amorphous gallium zinc oxide with an atomic Ga:Zn ratio of 1:2, O atom (bonded to 1 Ga and 2 Zn; 4.00 Å from the defect) at interstitial H (charge -1; as H on metal; nearest metals Zn at 1.6 Å, Zn at 1.7 Å, Zn at 2.0 Å, Zn at 2.7 Å and Zn at 3.4 Å) / HSE06 on r²SCAN geometries (remark: such values missed their lab check; a learned potential made the glass; usually not the lowest form at this charge) / C_Q(¹⁷O): 4.63 MHz
amorphous indium gallium oxide with an atomic In:Ga ratio of 3:1, O atom (bonded to 4 In; 3.56 Å from the defect) (the higher in coupling of 2 such) at an O vacancy (charge 0; the missing O was bonded to 2 In and 1 Ga; nearest metals In at 1.9 Å, In at 2.1 Å, Ga at 2.1 Å, In at 3.4 Å and In at 3.5 Å) / DFT (r2SCAN) (remark: such values missed their lab check; a learned potential made the glass; it may ionize in a larger cell) / C_Q(¹⁷O): -1.54 MHz / quadrupolar asymmetry parameter ηQ: 0.49
amorphous In-Ga-Zn oxide (In:Ga:Zn = 10:1:1), O atom (bonded to 3 In; to 4 In without the defect; 2.92 Å from the defect) at interstitial H (charge +1; as a hydroxyl; nearest metals In at 2.8 Å, In at 2.9 Å, In at 2.9 Å, In at 3.0 Å and In at 3.0 Å) / LAK on r²SCAN geometries (remark: such values missed their lab check; a learned potential made the glass; includes a lasting rearrangement of the glass) / C_Q(¹⁷O): 4.95 MHz
amorphous indium gallium zinc oxide with an atomic ratio of In:Ga:Zn = 4:1:1, O atom (bonded to 3 In and 1 Zn at 2.11 to 2.21 Å), defect-free, quenched sample 7 / r²SCAN with semicore states (remark: such values missed their lab check; a learned potential made the glass) / C_Q(¹⁷O): 2.57 MHz
amorphous In-Zn oxide (In:Zn = 1:1), O atom (bonded to 1 In and 3 Zn; 2.92 Å from the defect) at an O vacancy holding one H (charge -1; as H on metal; the missing O was bonded to 1 In and 3 Zn; nearest metals Zn at 2.2 Å, Zn at 2.2 Å, Zn at 2.2 Å, In at 2.3 Å and Zn at 2.7 Å) / DFT (r2SCAN) (remark: such values missed their lab check; a learned potential made the glass; it may ionize in a larger cell; metals trap two of the electrons, and in HSE06 such forms are almost never as stable as charge +1) / C_Q(¹⁷O): -1.69 MHz / quadrupolar asymmetry parameter ηQ: 0.82
amorphous indium gallium oxide with an atomic In:Ga ratio of 2:1, O atom (bonded to 1 In and 2 Ga at 1.85 to 2.26 Å), defect-free, quenched sample 3 / r²SCAN with semicore states (remark: such values missed their lab check; a learned potential made the glass) / C_Q(¹⁷O): 3.03 MHz
amorphous indium zinc oxide with an atomic In:Zn ratio of 1:2, O atom (bonded to 3 In and 1 Zn; 2.96 Å from the defect) at an O vacancy holding one H (charge -1; as H on metal; the missing O was bonded to 3 In and 1 Zn; nearest metals In at 2.2 Å, In at 2.2 Å, Zn at 2.3 Å, In at 2.3 Å and In at 3.1 Å) / LAK on r²SCAN geometries (remark: such values missed their lab check; a learned potential made the glass; it may ionize in a larger cell; metals trap two of the electrons, and in HSE06 such forms are almost never as stable as charge +1) / C_Q(¹⁷O): 1.70 MHz
amorphous indium gallium zinc oxide with an atomic ratio of In:Ga:Zn = 2:3:1, O atom (bonded to 1 In and 2 Ga; to 2 Ga without the defect; 2.55 Å from the defect) at interstitial H (charge -1; as H on metal; nearest metals Ga at 1.7 Å, Zn at 1.7 Å, Ga at 2.5 Å, In at 3.5 Å and In at 3.6 Å) / DFT (r2SCAN) (remark: such values missed their lab check; a learned potential made the glass; usually not the lowest form at this charge; includes a lasting rearrangement of the glass) / C_Q(¹⁷O): 6.31 MHz / quadrupolar asymmetry parameter ηQ: 0.50
amorphous gallium zinc oxide with an atomic Ga:Zn ratio of 1:5, O atom (bonded to 4 Zn; 3.17 Å from the defect) at an O vacancy (charge 0; the missing O was bonded to 4 Zn; nearest metals Zn at 1.6 Å, Zn at 1.7 Å, Zn at 1.7 Å, Zn at 2.0 Å and Zn at 3.1 Å) / HSE06 on r²SCAN geometries (remark: such values missed their lab check; a learned potential made the glass) / C_Q(¹⁷O): -2.36 MHz
amorphous In-Ga-Zn oxide (In:Ga:Zn = 3:2:1), O atom (bonded to 3 In and 1 Zn; 3.96 Å from the defect) at interstitial H (charge -1; as a hydroxyl; nearest metals Ga at 2.3 Å, Zn at 2.6 Å, In at 2.7 Å, Ga at 2.7 Å and Ga at 3.0 Å) / HSE06 on r²SCAN geometries (remark: such values missed their lab check; a learned potential made the glass; it may ionize in a larger cell; metals trap two of the electrons, and in HSE06 such forms are almost never as stable as charge +1; the sign means little, as η is near 1) / C_Q(¹⁷O): 2.51 MHz
amorphous gallium zinc oxide with an atomic Ga:Zn ratio of 1:1, O atom (bonded to 3 Ga; 2.89 Å from the defect) at an O vacancy holding two H (charge +2; as one H on metal and a hydroxyl; the missing O was bonded to 2 Ga and 1 Zn; nearest metals Zn at 1.7 Å, Ga at 1.8 Å, Ga at 3.0 Å, Ga at 3.1 Å and Ga at 3.6 Å) / HSE06 on r²SCAN geometries (remark: such values missed their lab check; a learned potential made the glass; includes a lasting rearrangement of the glass) / C_Q(¹⁷O): 5.42 MHz
amorphous indium gallium oxide with an atomic In:Ga ratio of 1:5, O atom (bonded to 2 Ga; 3.24 Å from the defect) at an O vacancy holding one H (charge -1; as H on metal; the missing O was bonded to 1 In and 2 Ga; nearest metals Ga at 1.3 Å, Ga at 1.8 Å, In at 2.4 Å, Ga at 3.1 Å and Ga at 3.6 Å) / HSE06 on r²SCAN geometries (remark: such values missed their lab check; a learned potential made the glass; the structure isn't a minimum in HSE06; it may ionize in a larger cell; metals trap two of the electrons, and in HSE06 such forms are almost never as stable as charge +1) / C_Q(¹⁷O): -5.67 MHz
amorphous In-Ga-Zn oxide (In:Ga:Zn = 5:1:6), O atom (bonded to 2 In and 1 Zn; 2.89 Å from the defect) at an O vacancy with one H 2.7 Å away (charge -1; as H on metal; the missing O was bonded to 1 In, 1 Ga and 1 Zn; the metals nearest to the vacant site are Ga at 1.6 Å, Zn at 1.7 Å, In at 2.3 Å, Zn at 3.2 Å and Zn at 3.7 Å) / DFT (r2SCAN) (remark: such values missed their lab check; a learned potential made the glass; it may ionize in a larger cell; metals trap two of the electrons, and in HSE06 such forms are almost never as stable as charge +1) / C_Q(¹⁷O): 4.88 MHz / quadrupolar asymmetry parameter ηQ: 0.48
amorphous indium gallium oxide with an atomic In:Ga ratio of 1:2, O atom (bonded to 3 Ga at 1.85 to 1.95 Å), defect-free, quenched sample 3 / LAK on r²SCAN geometries (remark: such values missed their lab check; a learned potential made the glass) / C_Q(¹⁷O): 5.61 MHz
amorphous indium gallium oxide with an atomic In:Ga ratio of 1:1, O atom (bonded to 2 In and 2 Ga; 2.54 Å from the defect) at an O vacancy holding one H (charge +1; as H on metal; the missing O was bonded to 1 In and 2 Ga; nearest metals Ga at 1.9 Å, In at 2.2 Å, Ga at 2.4 Å, Ga at 2.9 Å and Ga at 3.5 Å) / LAK on r²SCAN geometries (remark: such values missed their lab check; a learned potential made the glass) / C_Q(¹⁷O): 2.76 MHz
amorphous indium gallium zinc oxide with an atomic ratio of In:Ga:Zn = 2:1:3, O atom (bonded to 3 In and 1 Zn; 3.76 Å from the defect) (the higher in coupling of 2 such) at interstitial H (charge -1; as a hydroxyl; nearest metals Zn at 2.3 Å, Zn at 2.4 Å, Ga at 2.7 Å, Zn at 2.9 Å and Ga at 3.0 Å) / HSE06 on r²SCAN geometries (remark: such values missed their lab check; a learned potential made the glass; it may ionize in a larger cell; metals trap two of the electrons, and in HSE06 such forms are almost never as stable as charge +1) / C_Q(¹⁷O): 2.53 MHz